* α-cristobalite SiO2(101) slab terminated with F at an areal density of 4.9 nm⁻², etch step (*O)3SiF + CF4(g) → (*O)2SiF2 + *OCF3 (CF4 breaking the Si-O back bond), supercell cross-section 1.63 nm²: RPBE//r²SCAN+rVV10 (remark: r2SCAN+rVV10 missed its lab check on barriers) reaction barrier measured from the adsorbed initial state 3.56 eV, E(TS) − E(separated reactants) 3.72 eV, reverse barrier height 2.24 eV, overall barrier height (largest energy of any state relative to any preceding state) 3.72 eV
* free-standing (100) film of 4 cation layers cut from body-centred tetragonal (P42/mnm) ZnO, indices based on a 5.5 × 5.5 × 3.3 Å unit cell, bare surfaces: HSE06 on r²SCAN+rVV10 geometries (remark: not checked against measurements; the k-mesh can miss a band edge) electron affinity (EA) based on the bulk conduction band edge, averaged over the top and bottom surfaces 4.34 eV
* the gas-phase ion-pair formation e⁻ + CH2NMe2 → CH3N(CH)CH3⁺ + H⁻ + e⁻, parent molecule: dimethylaminomethyl radical: B2GP-PLYP-D3(BJ)//ωB97X-D3(BJ) (remark: not checked against measurements) thermodynamic threshold (T = 0 K) 9.87 eV
* an extra Al atom in amorphous Y2Si2O7, charge +1, mean over cells: PBEsol on r²SCAN geometries (remark: not checked against measurements; a learned potential made the glass; a lower path may be missing; charge or spin leaves the guest in some cells; an electronic state is unsure) migration barrier over 10 Å from the lowest-energy site 3.97 eV
* self-trapped-hole peroxide state (q = +2) in a-In-Ga-Zn-O with In:Ga:Zn = 3:1:2, Fermi level at the conduction band minimum, against the perfect film: HISS (remark: a learned potential made the glass; not checked against measurements, and a related check on crystals missed) standard deviation over sites at the top of the valence band of the formation energy (charge +2) 0.29 eV
* gas-phase reaction Ti(nBu)Cl3 → TiCl3 + nBu: a collision-limit estimate on ωB97M(2)//PBE0-D3(BJ) (remark: not checked against measurements) common logarithm of an upper bound on the high-pressure-limit rate constant in s⁻¹ at 200 °C -4.3, common logarithm of an upper bound on the high-pressure-limit rate constant in s⁻¹ at 300 °C -0.1, common logarithm of an upper bound on the high-pressure-limit rate constant in s⁻¹ at 400 °C 2.8
* monoclinic HfO2, hafnium-site ruthenium (RuHf): DD-RSH-CAM closest ruthenium–oxygen distance, charge state -1 1.98 Å, Δr(Ru) from the lattice site, q = -1 0.23 Å, closest ruthenium–oxygen distance, charge state -2 2.03 Å, Δr(Ru) from the lattice site, q = -2 0.31 Å, closest ruthenium–oxygen distance, charge state -4 2.05 Å, Δr(Ru) from the lattice site, q = -4 0.53 Å
* a-InGaZnO4 at a low density of 5.24 g/cm³, H atom (neighbours Zn at 1.74 Å (which has 4 O), In at 1.86 Å (4 O); nearest O at 2.71 and 2.72 Å) at an O vacancy holding one H (charge +1; as H on metal; the missing O was bonded to 1 In and 2 Zn; nearest metals Zn at 1.8 Å, In at 2.2 Å, Zn at 2.9 Å, Ga at 3.1 Å and Ga at 3.2 Å): HSE06 on r²SCAN geometries (remark: such values missed their lab check, which had only other elements; a learned potential made the glass) ²H quadrupole coupling C_Q (eQV_zz/h) 0.053 MHz, η_Q 0.46